Formula; Symmetry; System; Theory; Substitution energy [eV]
fluorite-type PtSn2; -; germanium-on-platinum substitution (Ge_Pt), site fraction 1/8; PET-MAD-S 1.6 (machine-learned potential); 2.5
A15 Mo3Si; Pm-3n; vanadium-on-silicon substitution, site fraction 1/8; DFT (PBEsol); 1.7